PET-OMat-S (machine-learned potential) run on L12 Ni3Sn (space group Pm-3m), +2.4% uniaxial strain along [001] finished: strain energy E_s = 3.440 meV atom⁻¹, stress along the uniaxial loading direction (positive for tension) = 3.622 GPa
PBEsol run on Ag3Ga2LaO6 (space group C2/m), uniaxial strain ε = -2% along [100] finished: strain energy E_s = 2.433 meV atom⁻¹, stress along the uniaxial loading direction (positive for tension) = -2.808 GPa
SevenNet-l3i5 (machine-learned potential) run on PbTi2SnO6 (space group Amm2), -1% uniaxial strain along [100] finished: strain energy E_s = 0.412 meV atom⁻¹, stress along the uniaxial loading direction (positive for tension) = -0.913 GPa
PET-OMat-S (machine-learned potential) run on WNi7 (space group P-6m2), +3% uniaxial strain along [1-100], other dimensions held finished: strain energy E_s = 10.43 meV atom⁻¹, stress along the uniaxial loading direction (positive for tension) = 9.551 GPa
PET-OMat-S (machine-learned potential) run on KSe2Sm (space group R-3m), uniaxial strain ε = -2% along [11-20] finished: strain energy E_s = 2.371 meV atom⁻¹, stress along the uniaxial loading direction (positive for tension) = -1.223 GPa
CHGNet 0.3.0 (machine-learned potential) run on NaLiMgZrSe4 (space group P2/m), -1% uniaxial strain along [100] finished: strain energy E_s = 0.239 meV atom⁻¹, stress along the uniaxial loading direction (positive for tension) = -0.355 GPa
PBEsol run on PbGe4SiN8 (space group I-4), +0.8% uniaxial strain along [001] finished: strain energy E_s = 0.251 meV atom⁻¹, stress along the uniaxial loading direction (positive for tension) = 1.010 GPa
r2SCAN run on ordered Cd0.4Hg0.6S0.4Se0.6 (space group Cm), -3.6% isotropic strain within the (100) plane finished: strain energy E_s = 16.00 meV atom⁻¹, mean in-plane normal stress in the tension-positive convention = -2.455 GPa
PBEsol run on ordered Cd0.5Hg0.5S0.5Se0.5 (space group Ima2), ε_biax = +3% in the (001) plane, all other strains zero finished: strain energy E_s = 16.05 meV atom⁻¹, mean in-plane normal stress in the tension-positive convention = 3.049 GPa
MACE-MPA-0 (machine-learned potential) run on Mn2C (space group Pnnm), +1.6% uniaxial strain along [010], other dimensions held finished: strain energy E_s = 1.778 meV atom⁻¹, stress along the uniaxial loading direction (positive for tension) = 3.729 GPa
PET-OMat-S (machine-learned potential) run on MgBeZn4S6 (space group Cm), +1% uniaxial strain along [100] finished: strain energy E_s = 0.527 meV atom⁻¹, stress along the uniaxial loading direction (positive for tension) = 0.859 GPa
PET-OMat-S+D3(BJ) (machine-learned potential) run on ordered Hf0.25Ti0.75O2 (space group Cm), -2% isotropic strain within the (100) plane finished: strain energy E_s = 8.253 meV atom⁻¹, mean in-plane normal stress in the tension-positive convention = -5.386 GPa
r2SCAN run on ordered In0.8Al0.2N (space group Cm), -0.5% isotropic strain within the (001) plane finished: strain energy E_s = 0.548 meV atom⁻¹, mean in-plane normal stress in the tension-positive convention = -1.072 GPa
PET-OMat-S (machine-learned potential) run on CsF6Tc (space group R-3m), ε_biax = +3% in the (0001) plane, all other strains zero finished: strain energy E_s = 2.364 meV atom⁻¹, mean in-plane normal stress in the tension-positive convention = 0.558 GPa
PET-OMat-S (machine-learned potential) run on Co4Ga3Mn (space group Pmmm), ε_biax = +2.4% in the (100) plane, all other strains zero finished: strain energy E_s = 14.79 meV atom⁻¹, mean in-plane normal stress in the tension-positive convention = 7.728 GPa
PET-MAD-S 1.6 (machine-learned potential) run on Bi2SbZr3 (space group Cmcm), uniaxial strain ε = -4.5% along [010] finished: strain energy E_s = 22.10 meV atom⁻¹, stress along the uniaxial loading direction (positive for tension) = -6.854 GPa